DFT results

| Crystal | Symmetry | Functional | Result |
|---|---|---|---|
| Y3Ni2Zn2Si4 | C2/m | r2SCAN | volume 16.8 Å³/atom |
| Li2SiTeO6 | R3 | r2SCAN+rVV10 | bulk modulus 108 GPa |
| U2CSe2 | Pnma | r2SCAN+rVV10 | energy of formation -1.04 eV/atom |
| nickel orthotellurate | P1 | r2SCAN+U | density 6.25 g/cm³; energy above competing phases 31 meV/atom |